DFT results

Calculations on an H atom (of a hydroxyl; nearest O at 0.967 and 2.72 Å; its O has In at 2.14 Å (which has 6 O), In at 2.17 Å (5 O)) at interstitial H (charge +1; as a hydroxyl; nearest metals In at 2.6 Å, In at 2.7 Å, Ga at 3.0 Å, Ga at 3.1 Å and Zn at 3.1 Å) in low-density a-InGaZnO<sub>4</sub> (ρ = 5.24 g/cm³) with LAK on r²SCAN geometries (remark: such values missed their lab check, which had only other elements; a learned potential made the glass) yield a ²H NMR quadrupolar coupling parameter C_Q of 0.304 MHz and an asymmetry η<sub>Q</sub> of the quadrupole coupling tensor of 0.01.